Computed values

At the RPBE against the same structure level, strontium metaphosphate (SrP2O6) (C2) (compare: structure) shows a relative energy ΔE_RPBE with respect to the trial's reported lower-energy structure of 34 meV/atom.